First-principles data

We ran GGA-PBE on rhombohedral ThUN2 (R-3m) and found that its calculated bandgap is 0.00 eV.
We ran HSE on monoclinic Sc4N2S3 (C2/m) and found that its calculated bandgap is 2.39 eV.
Experimentally, Te (trigonal) has a band gap of 0.33 eV (300 K, direct). We ran GGA-PBE on tetragonal tellurium (I4_1/acd) and found that its calculated bandgap is 0.00 eV.
We ran r²SCAN on cubic Ti2TcZn (Fm-3m) and found that its calculated bandgap is 0.00 eV.
When trigonal rubidium hexafluoroplumbate (P-3m1) is calculated with r²SCAN, the calculated bandgap is 4.38 eV.
We ran DD-r2SCANH with spin-orbit coupling on tetragonal LiTlO2 (I4_1/amd) and found that its calculated bandgap is 1.59 eV.
We ran HSE on trigonal Li2TiN2 (P-3m1) and found that its calculated bandgap is 1.90 eV.
When monoclinic CsMo3Te6 (P2_1/m) is calculated with HSE, the calculated bandgap is 0.00 eV.
When triclinic Cu3SiBS5 (P1) is calculated with HSE, the calculated bandgap is 2.62 eV.
We ran r2SCAN+rVV10 on orthorhombic chlorine (Cmce) and found that its calculated bandgap is 2.56 eV.
When orthorhombic lutetium oxyhydroxide (Pca2_1) is calculated with HSE, the calculated bandgap is 6.05 eV.
We ran r²SCAN on cubic Cs2NaCuCl6 (Fm-3m) and found that its calculated bandgap is 0.54 eV.